{"formula": "the reaction Ta(NH)Cl4* → TaNCl4* + H* on N-terminated ε-TaN(10-11)", "xc": "rev-vdW-DF2", "remark": "this method puts whole depositions too far uphill; a bond is so stretched that an adsorbate may be little more than its pieces", "reaction energy (each species adsorbed separately) [eV]": 0.30}
{"formula": "CH₃C(CH₂)C(CH₂)CH₂* dissociation to CH₃C(CH)C(CH₂)CH₂* + H* at the (101̄5) surface of ruthenium", "xc": "RPBE//rev-vdW-DF2", "remark": "not checked against measurements", "reaction energy (each species adsorbed separately) [eV]": -0.06}